DFT-r2SCAN predicts that a Ga atom (bonded to 4 O; 2.79 Å from the defect) at an O vacancy (charge +2; the missing O was bonded to 1 Ga and 2 Zn; nearest metals Zn at 2.5 Å, Zn at 2.5 Å, Ga at 2.8 Å, Ga at 3.1 Å and Ga at 3.4 Å) in amorphous Ga-Zn oxide (Ga:Zn = 1:1) (remark: such values missed their lab check; a learned potential made the glass; includes a lasting rearrangement of the glass) has a NQCC C_Q for Ga-71 of -19.3 MHz and a η$_{Q}$ of 0.76.
LAK on r2SCAN geometries gives a Ga atom (bonded to 4 O at 1.83 to 1.89 Å) (the 2nd highest in coupling of 3 such) in a-InGaZnO (In:Ga:Zn = 1:3:6) (defect-free quenched configuration #5) (remark: such values missed their lab check; a learned potential made the glass) a NQCC C_Q for Ga-71 of 11.8 MHz.